Calculated properties

[PBEsol ΔSCF on r2SCAN geometries] diamond-cubic Ge (Fd-3m), As–vacancy pair (V(Ge)–As(Ge)), at the measured lattice, charge -1, atom: Ge with 3 Ge at 2.45 to 2.46 Å and 1 As at 2.48 Å, 2.5 Å from the defect (remark: such values missed their lab check; the ground state's spin is unsure; one k-point can split like atoms by about 0.3 eV): core-level Ge 2p binding-energy shift (relative to the perfect crystal) = -0.12 eV